We ran r²SCAN on AlNaSi3O8 (P-4) and found that its electronic permittivity is 2.24, its lowest optical vibration is 62 cm⁻¹, its highest vibration at Γ, with the longitudinal shift is 1173 cm⁻¹ and its polar coupling factor 1/ε∞ − 1/ε0 is 0.231.

We ran r²SCAN, of the electrons alone, at long wavelengths on magnesium zirconate (R3c) and found that its refractive index is 2.004 and its birefringence is 0.038.

When ZnCa2Ge3 (P63/mmc) is calculated with r²SCAN, the volume is 22.2 Å³/atom.

We ran r²SCAN+rVV10 on RbBr2 (C2/m) and found that its density is 3.94 g/cm³, its energy above competing phases is 39 meV/atom and its cohesive energy is 2.60 eV/atom.

We ran r²SCAN+rVV10 on ordered ZnGa2.5Al0.5 (Pm) and found that its density is 5.74 g/cm³, its cohesive energy is 2.73 eV/atom and its states at Fermi level is 0.262 per eV per atom.

When InCa3 (Fm-3m) is calculated with r²SCAN (remark: the magnetic order is undecided), the net magnetic moment is 0.00 μB/atom.

We ran HSE06 with spin-orbit coupling where it matters, averaged at 300 K on ZnSr2N2 (I4/mmm) and found that its mean hole mass in HSE06 is 1.08 mₑ.

When cesium bismuth bromide perovskite is calculated with r²SCAN+rVV10, the hole mass in the heaviest direction is 2.40 mₑ, the holes' distance to the next band at their edge is 0.71 eV, the electrons' least distance to the next band, among the states near their edge is 0.46 eV, the holes' least distance to the next band, among the states near their edge is 0.52 eV, the greatest mass of either carrier in any direction is 2.40 mₑ and the greater of the two carriers' density-of-states masses is 3.32 mₑ.

We ran r²SCAN on Bi2RuZr3Hf3 (P-62m) and found that its net magnetic moment is 0.00 μB/atom.

We ran PBEsol, harmonic on SrCdAsH (P4/nmm) and found that its top of the phonon spectrum by PBEsol is 908 cm⁻¹, its most imaginary phonon (negative, or 0 if there is none) by PBEsol is 0 cm⁻¹, its frequency of the lowest optical phonon at the zone's centre by PBEsol (negative if imaginary) is 71 cm⁻¹, its mean frequency of Sr's vibrations by PBEsol is 106 cm⁻¹ and its root-mean-square displacement of Sr along one axis at 298 K by PBEsol is 0.108 Å.

When molybdenum sulfide selenide (P-6m2) (temperature: 300, bands: hse06, carriers: holes, doping: 19) is calculated with strained cells' stresses (r²SCAN+rVV10), the longitudinal modulus, as AMSET was given it is 104 GPa.

When SrSn3S4 (R3m) is calculated with r²SCAN+rVV10, the formation energy is -0.97 eV/atom.

We ran GGA-PBEsol on Cu2Li3P2 (R-3m) and found that its phonon-limited resistivity at 300 K along the best direction is 10.79 μΩ cm, its ratio of the highest to the lowest resistivity by direction is 39.16, its phonon-limited resistivity at 77 K by Ziman's formula is 2.58 μΩ cm, its rise of the phonon-limited resistivity with temperature at 300 K is 0.38 % per K, its Drude lifetime of the electrons at 300 K is 15.8 fs and its plasma energy in PBEsol is 4.40 eV.

We ran r²SCAN+rVV10 on NaYSe2 (R-3m) and found that its mean electron effective mass is 0.52 m_e.

When InTi4MgC2 (P-6m2) is calculated with GGA-PBEsol, the phonon-limited resistivity at 300 K is 18.3 μΩ cm.

When BeLi2Si (F-43m) is calculated with r²SCAN, the formation energy is -0.17 eV/atom.

When ordered ScGe0.25Si0.75 (Pmm2) is calculated with GGA-PBEsol, the density is 3.91 g/cm³ and the states at Fermi level is 0.51 per eV per atom.

When Pb2DyNa (Fm-3m) is calculated with r²SCAN, the volume is 27.8 Å³/atom.

When InTa2S4 (Imm2) (temperature: 1200) is calculated with PET-MAD, by heating in classical dynamics, the temperature of its mean structure's first change of symmetry in dynamics under a universal potential is 488 K.

We ran HSE on Ti2BiKO6 (R3) and found that its electronic permittivity is 5.17, its lowest optical vibration at Γ is -18 cm⁻¹ and its highest vibration at Γ, with the longitudinal shift is 872 cm⁻¹.

We ran r²SCAN on CaYO(BO3) (Pnma) (temperature: 300) and found that its lattice thermal conductivity in its best direction at 300 K by the Boltzmann equation in r2SCAN is 7.61 W/(m K), its mean lattice thermal conductivity with one isotope of each element at 300 K by the Boltzmann equation in r2SCAN is 5.26 W/(m K), its share of the heat-carrying phonons' scattering that is by four-phonon collisions at 300 K by the Boltzmann equation in r2SCAN is 11 % and its free path beyond which half of the heat is carried at 300 K by the Boltzmann equation in r2SCAN is 23.3 nm.

We ran r²SCAN on NbTiScO6 (P42nm) and found that its density is 4.58 g/cm³, its energy above competing phases is 35 meV/atom and its cohesive energy is 6.89 eV/atom.

We ran Boltzmann equation in r²SCAN on SnCs2Te5 (I4/mcm) (temperature: 300) and found that its mean lattice thermal conductivity at 300 K by the Boltzmann equation in r2SCAN is 0.44 W/(m K).

When ordered Na0.5Li0.5AsSe2 (Pc) is calculated with at 0 K, r²SCAN+rVV10, the largest clamped Pockels coefficient r is 27.98 pm/V, the largest clamped n³r is 875.6 pm/V and the clamped n³r over the permittivity along the field in the best direction is 53.03 pm/V.

When BaHF (P4/nmm) is calculated with HSE, the calculated least direct gap is 4.14 eV.

We ran r²SCAN+rVV10 on HfGeTe4 (Pmn21) and found that its net magnetic moment is 0.00 μB/atom.

We ran r²SCAN+rVV10 on IST (Immm) and found that its formation energy is -0.32 eV/atom.

We ran r²SCAN+rVV10 on Zn2PI (I-42d) and found that its density is 4.75 g/cm³, its energy above competing phases is -7 meV/atom and its cohesive energy is 2.52 eV/atom.

We ran r²SCAN on Ra2IBrF2 (P4mm) (remark: without LO-TO splitting) and found that its highest zone-center phonon frequency is 246 cm-1.

When Nowotny–Juza CdLiAs (temperature: 300, grain: 50) is calculated with Boltzmann equation in PET-MAD (on a structure that the potential relaxed and DFT didn't), the mean lattice thermal conductivity at 300 K by the Boltzmann equation in a learned potential is 6.70 W/(m K), the lattice thermal conductivity in its best direction at 300 K by the Boltzmann equation in a learned potential is 6.70 W/(m K), the lattice thermal conductivity in its worst direction at 300 K by the Boltzmann equation in a learned potential is 6.70 W/(m K), the ratio of the best direction's lattice thermal conductivity to the worst's at 300 K by the Boltzmann equation in a learned potential is 1.00, the mean lattice thermal conductivity with one isotope of each element at 300 K by the Boltzmann equation in a learned potential is 7.00 W/(m K) and the mean width of the phonons, as a share of their frequency, at 300 K by the Boltzmann equation in a learned potential is 2.2 %.

We ran the Bethe-Salpeter equation (on r²SCAN's bands, from G0W0's gap) on cesium hexafluoroantimonate (R-3) and found that its calculated photon energy of the first bright exciton (counted from G0W0's gap) is 8.19 eV.

When FeScB4 (Cmmm) is calculated with r²SCAN, the net magnetic moment is 0.00 μB/atom.